DFT results

## La1 Si2 (P6₃mc, no. 186)
GGA-PBEsol results
electron-phonon resistivity at 300 K: 28.5 μΩ·cm
lab value: La1 Si2 (tetragonal, I41/amd): resistivity = 236 μΩ cm

## Hg1 Na2 S1 Se3 Si1 (Cm, no. 8)
r2SCAN meta-GGA results
volume per atom: 25.1 Å^3/atom